First-principles data

At the DFT (r2SCAN) level, an added Au atom in TaB2 (P6/mmm, No. 191) (on a B site, having kicked out the B atom) shows an atomic magnetic moment of gold of 0 μ_B, a defect relaxation volume of 28.8 Å^3, a minimum Au-B distance of 2.04 Å and a minimum Au-Ta distance of 2.62 Å.

At the RPBE//rev-vdW-DF2 level, the reaction Ru(C2H5)Cp(CO)2* → Ru(C2H5)(CO)2* + (Cp)* on Ru(10-15) precovered with 8.9 NH per nm² (lateral cell area: 1.69 nm²) (remark: the barrier may be too high, as the path starts above the reactants' lowest state; only an estimate, as no saddle converged; it binds differently on the clean surface; the clean surface's value is doubtful) shows a transition-state energy relative to that on the clean surface, both referenced to the gas phase of 3.72 eV.

At the ωB97X-D3(BJ) level, the gas-phase protolysis PtF6 + CH3CH2OH → Pt(CH3CH2O)F5 + HF shows a reacting Pt-F bond length in reactant 1 of 1.82 Å, a first-reactant Mayer bond order for the Pt–F bond that undergoes reaction of 0.93, a Hirshfeld charge of Pt in the first reactant of 1.05 e, a second reactant's reacting H–O bond length of 0.96 Å and a MBO(H–O) for the reacting bond in the second reactant of 0.98.

At the ωB97X-D3(BJ) level, gaseous Zr(OMe)4(NCMe)⁺ (doublet, cation of: (acetonitrile)tetramethoxozirconium) shows a zero-point energy EZP of 5.766 eV.

At the PBEsol ΔSCF on r²SCAN+rVV10 geometries level, a C atom (bonded to O and Mo; one of 5 alike) of intact adsorbed Mo(CO)6 on pristine (001) facet of m-HfO2 (coverage = 0.95/nm2) (remark: its lab check passed, but had no case like this; the surface is metastable, as it has a lower form; a bond of the surface opens) shows a binding energy Eb of the carbon 1s level with respect to the vacuum level of the surface without adsorbates (calibrated to one measured line) of 292.05 eV.

At the hybrid DFT (HSE06) level, a Rh atom occupying a Mg lattice site in ordered Mg0.125Zn0.875Se (F-43m, No. 216) (atomically ordered alloy) shows a nearest-neighbour Rh–Se distance, charge state +1 of 2.39 Å, a distance of the Rh atom from the lattice site, charge +1 of 0.05 Å, a nearest-neighbour Rh–Se distance, charge state 0 of 2.48 Å, a distance of the Rh atom from the lattice site, charge 0 of 0.01 Å, a nearest-neighbour Rh–Se distance, charge state -1 of 2.50 Å and a distance of the Rh atom from the lattice site, charge -1 of 0.22 Å.

According to r²SCAN+rVV10, a bilayer of boron phosphide on MoSSe (S-Mo-Se from the bottom) in AbA Cb stacking (stacking sequence read from the bottom up, capital letters denote anions, lattice-matched by strain) (remark: not checked against measurements) has a calculated electronic band gap of 0.92 eV.

According to optB86b-vdW on r²SCAN geometries, Mg hopping between interstitial positions in Ta2N (P-31m, No. 162) (remark: not checked against measurements) has an Em in the (001) plane of 1.08 eV, a migration barrier in all three dimensions of 1.28 eV and a dissolution energy of Mg at the rate-limiting saddle point (reference: bulk magnesium) of 8.93 eV.

According to rev-vdW-DF2, C(ads) on tetragonal WSi2(112) with Si termination and 4.8 Cl(ads) per nm² already present (lateral cell area: 1.24 nm²) has a net charge of the adsorbed species by Bader analysis of -1.91 e, a ΔWF on adsorption of 0.00 eV and a wavenumber of the stiffest harmonic adsorbate mode of 800 cm-1.

According to RPBE, W occupying Ru sites at the coincidence-lattice interface of RuAl(110) against Ta-terminated TaN(0001) (WC structure) (solute coverage 1 atom per 1.51 nm², 6:10 coincidence cell, 24.7° rotation, TaN strained 1.6% and -0.5%) (remark: not checked against measurements; an idealized interface, with no sites tried inside the TaN) has an energy of the solute at its most stable segregation site minus that on a substitutional site in bulk RuAl of -0.07 eV.

According to r²SCAN+rVV10, α-PbO2-type TiO2 with 2 Mg and 4 Sb both substituting for Ti per 12 formula units (lowest-energy configuration found, zero stress, space group P1) (remark: not checked against measurements; the α-PbO2-type cell's phonons weren't tested) has a mean distance between titanium and its coordinating neighbours of 1.935 Å, an effective coordination number (ECoN) of Ti of 5.3, a mean distance between magnesium and its coordinating neighbours of 2.062 Å, an effective coordination number (ECoN) of Mg of 5.9, a mean distance between antimony and its coordinating neighbours of 1.983 Å and an effective coordination number (ECoN) of Sb of 6.

According to DFT (r2SCAN), a Co atom occupying an Al lattice site in α-Al2O3 (R-3c, No. 167) (spin-polarized, total moment 0 μB at charge state 0 and 1 μB at charge state -1, not the lowest-energy structure but a metastable one at charge state -1) (remark: a lower electronic state was found; such values missed their lab check) has a PL band width W(0 K) for electron capture by the 0 state of 0.79 eV and an emission FWHM at 0 K for hole capture in charge state -1 of 0.74 eV.

According to harmonic transition-state theory on r²SCAN+rVV10//rev-vdW-DF2, the reaction SiCl2* → SiCl* + Cl* on Sc/Si-terminated ScSi(010) (axes c < a < b) (remark: the same calculation in rev-vdW-DF2 missed its lab check on barriers; the saddle is mainly another motion than the bond's breaking) has a log10 kf(200 °C) in s⁻¹ of 12.4, a log10 kf(300 °C) in s⁻¹ of 12.4 and a log10 kf(400 °C) in s⁻¹ of 12.4.

At the DFT (PBEsol) level, chromium at the coincidence-lattice interface of iridium (111) with the titanium-terminated (111) face of TiN (solute coverage 1 atom per 1.02 nm², 16:13 coincidence cell, 13.9° rotation, TiN strained 0.8% and 0.8%) (remark: the same calculation in r2SCAN missed its lab check; an idealized interface, with no sites tried inside the TiN; the conductor would break within itself first) shows a ΔW_sep per solute atom (Rice-Wang), solute on the Ir fracture surface, negative for embrittlement of -0.43 eV.

At the DFT (r2SCAN) level, a Cu atom occupying a Zr lattice site in m-ZrO2 (charge state -1) (remark: the ground state's spin is unsure) shows a Bader charge of one O atom 1.8 Å from the defect center of -1.14 e, a 2-atom average QTAIM charge for the lower-valued of 2 kinds of O site 1.9 Å from the defect centre of -1.21 e, a Bader charge on a single O atom at 1.9 Å from the defect centre, the higher of 2 distinct values there of -1.14 e, a Bader charge of one O atom 2.9 Å from the defect center of -1.23 e, a Bader charge of one Zr atom 3.0 Å from the defect center of 2.66 e and a q_Bader(O) averaged over 2 atoms 3.0 Å from the defect center of -1.30 e.

At the hybrid DFT (HSE06) level, an O atom occupying a N lattice site complexed with a missing N atom in β-Si3N4 (P6_3/m, No. 176) (3-fold Si-coordinated N site (mean distance 1.73 Å) and 3-fold Si-coordinated N site (mean distance 1.74 Å), total magnetic moment 0 μB for q = 0 and 1 μB for q = -1, metastable configuration for q = 0) shows a (0/1-) defect level above the top of the valence band of 3.31 eV and a (0/1-) defect level below the bottom of the conduction band of 2.46 eV.

At the r²SCAN-D4/SMD//B3LYP-D4 level, the cleavage of the Si–N bond in the silicon nitride model cluster Si(NH2)3-N(SiH3)2 by aqueous HF2⁻ in the presence of NH4⁺ (1 M pre-complexed etchant, +3 explicit H2O, associative route) (remark: this method missed its lab check; the change with temperature is unreliable; probably overstates the barrier, as another protonated group would leave first; a lower path may exist; ωB97M-V's Si-N barriers are far below those from measured etch rates) shows a common logarithm of the transition-state theory (TST) rate per bond per second with 1 molar pre-associated etchant at 80 °C of -1.3.

According to DFT (r2SCAN), a Ga atom (bonded to 4 O; 3.78 Å from the defect) at an O vacancy (charge +2; the missing O was bonded to 2 Ga; nearest metals Ga at 2.5 Å, Ga at 2.9 Å, Ga at 3.2 Å, Ga at 3.4 Å and Ga at 3.6 Å) in Ga2O3 with an amorphous structure (remark: such values missed their lab check; a learned potential made the glass; includes a lasting rearrangement of the glass) has a ⁷¹Ga quadrupole coupling constant (C_Q) of -17.5 MHz and an EFG asymmetry parameter η of 0.35.

According to r²SCAN+rVV10, rock salt AlN with Li on 8.33% of the cation sites and Si on 16.7% of the cation sites (stress-free, one quasi-random Al36Si8Li4N48 cell) (remark: the same calculation in HSE06 missed its lab check) has a calculated electronic band gap (counting any defect levels) of 3.91 eV.

According to binary-encounter-Bethe (BEB) theory on G0W0 levels//ωB97X-D3(BJ), gaseous AlMe3(PMe3) (name: trimethyl(trimethylphosphine)aluminium) (remark: this method missed its lab check) has a maximum total electron ionization cross section σ_max of 27.2 Å².

At the RPBE//rev-vdW-DF2 level, the reaction CH3OH* → CH3* + OH* on Mo(110) precovered with 8.9 Cl per nm² (1.12 nm² cell) (remark: the layer rearranges into a higher form than its reference, and a lower one may exist; it binds differently on the clean surface) shows a transition-state energy relative to that on the clean surface, both referenced to the gas phase of 1.45 eV.

According to r²SCAN on r²SCAN+rVV10 geometries, a surface Si atom (bonded to O and 2 C, and to O of the adsorbate; 1.3 Å below the adsorbate-free surface's top heavy atom) beside reacted O2 (turned into CH3O2 (with CH3 from the slab, on Si)) on amorphous SiO2 slab with 2.1 –OSiMe3/nm² and 2.1 OH/nm² on its surface (coverage = 0.69/nm2) (remark: one small patch, and a learned potential made the glass; the surface is metastable, as it has a lower form; other products may be lower) has a ground-state q_Bader(Si) of 3.00 e and a Bader charge on core-ionised Si, counting the hole's positive charge of 2.54 e.

According to HSE06 on r²SCAN geometries, a Ga atom (bonded to 4 O; 3.15 Å from the defect) at an O vacancy with one H 4.2 Å away (charge -1; as H on metal; the missing O was bonded to 2 In and 2 Ga; the metals nearest to the vacant site are In at 1.6 Å, Zn at 1.8 Å, Ga at 1.9 Å, Ga at 3.1 Å and Ga at 3.6 Å) in In-Ga-Zn oxide (amorphous, 2:3:1 metal atomic ratio) (remark: such values missed their lab check; a learned potential made the glass; it may ionize in a larger cell; metals trap two of the electrons, and in HSE06 such forms are almost never as stable as charge +1) has a ⁷¹Ga quadrupole coupling constant (C_Q) of -23.4 MHz.

According to PBE0-D3(BJ)/SMD//B3LYP-D4, neutral hydrolysis of the Si–O bond in the Zr silicate model cluster SiF3-OZr(OH)3 in water (extra explicit H2O: 3, medium: pure water, mechanism: associative) (remark: this method missed its lab check; includes the metal's uptake of water; the metal may hold too few waters; forms with a further bridge, which can be much lower, were left out) has a ΔGRC relative to isolated reactants (T = 25 °C) of -27.8 kJ/mol, a free energy of TS1 (Si–O formation with H transfer) relative to the isolated reactants at 25 °C of -5.0 kJ/mol, a ΔG(INT1, adduct) at 25 °C relative to separated reactants of -34.0 kJ/mol, a ΔG(TS2, 2 H transfers) vs. separated reactants at 25 °C of 9.4 kJ/mol, a Gibbs free energy of the second intermediate (adduct) relative to the separated reactants at 25 °C of -19.5 kJ/mol and a Gibbs energy ΔG of transition state 3 (silicon–oxygen bond formation) at 25 °C with respect to the reactants at infinite separation of 9.5 kJ/mol.

According to DFT (PBEsol), polar orthorhombic (Pca21) ZrO2 with Al on 6.25% of the cation sites and compensating vacancies on 1.56% of the O sites, with the dopants filling adjacent cation planes in turn, normal to the polar phase's c axis (stress-free, Zr30Al2O63 cell, uniform polarization reversal with the polar and spacer layers swapping roles) (remark: not checked against measurements) has an activation barrier for ferroelectric switching of 34.7 meV per formula unit, an energy of the polarization-reversed state with respect to the starting state, for a fixed dopant arrangement of 27.0 meV per formula unit and a ½ΔP on switching, c-axis component of 44.7 μC cm⁻².

At the rev-vdW-DF2 level, I adsorbed at the Si termination of IrSi(011) (b < a < c axis convention) in the presence of 2.5 pre-adsorbed CH2CHCH2 per nm² (lateral cell area: 1.57 nm²) (remark: this method missed its lab check on clean surfaces) shows an adsorption energy, with more negative values meaning stronger binding of -2.51 eV and an adsorption energy penalty vs. the clean surface (positive = weaker binding) of 0.04 eV.

At the rev-vdW-DF2 level, the reaction Ir(EtCp)(chd)* + O* → Ir(EtCp)* + cyclo[CH(O)CHCH2CH2CHCH]* on Ir(211) precovered with 7.7 O per nm² (1.82 nm² cell, chd: 1,3-cyclohexadiene) (remark: this method missed its lab check on clean surfaces' barriers; an adsorbate's ring lies on the surface, and has nearly left its metal; the barrier may be too high, as the path starts above the reactants' lowest state; the path may rise further; only an estimate, as no saddle converged; further bonds break past the saddle) shows a transition-state energy relative to the separately adsorbed reactants of 3.01 eV.

At the r²SCAN+rVV10 level, a surface Si atom (bonded to H and 2 Si, and to N of the adsorbate; 0.1 Å above the adsorbate-free surface's top heavy atom) beside intact adsorbed NH2 on Si(100)-(2×1), with one H on each dimer atom (coverage 0.85 per nm²) (remark: at best metastable, as a reacted form is lower; a bond of the surface opens) shows a Si-H bond distance of 1.51 Å, an interatomic distance between bonded Si atoms of 2.35 Å and a Si–N bond length to the adsorbate of 1.73 Å.

According to hybrid DFT (HSE06), a Mg atom occupying a B lattice site complexed with a missing N atom in h-BN (at the measured lattice, charge -1, spin 1/2, about Cs symmetry, nucleus: N with 3 B at 1.47 Å and 1 Mg at 2.34 Å, 4.09 Å from the atom with the most spin) has a Np↑ − Np↓ in the atom's PAW sphere of 0.006 electrons.

According to LAK on r²SCAN geometries, cubic ZnS (F-43m) with a 6.25% Al fraction on the Zn sublattice (1.6×10²¹ cm⁻³) (periodic dopants in the neutral charge state, lattice vectors of the r2SCAN-relaxed undoped host, spin-orbit effects omitted) (remark: the same calculation in HSE06 missed its lab check) has a shift of the absorption onset to higher energy on filling the rigid bands of the undoped host with as many electrons of 1.226 eV, a Drude effective mass of the dopant-free host with as many conduction electrons, modelled with rigid bands of 0.516 m_e and an unscreened plasma energy of the undoped host in the rigid-band approximation at the same electron concentration of 2.07 eV.

According to transition-state theory on r²SCAN+rVV10, the reaction SiH2(g) + H* → SiH3* (insertion in a surface bond) at a surface N atom on H-covered GaN(000-1) (H on three top atoms in four, 1.05 nm² cell) (remark: not checked against measurements) has a log10 of the rate constant in s⁻¹ from the adsorbed state at 700 °C of -0.6, a log10 of the rate constant in s⁻¹ from the adsorbed state at 900 °C of 2.0 and a log10 of the rate constant in s⁻¹ from the adsorbed state at 1100 °C of 3.7.

According to r²SCAN on HSE06 geometries, Ni on Zn's site in wurtzite ZnO (P63mc) (charge 0, spin 1, about Cs symmetry) has a sum of Ni atomic spin populations of 1.72 electrons, a sum of O atomic spin populations of 0.26 electrons and a sum of Zn atomic spin populations of 0.02 electrons.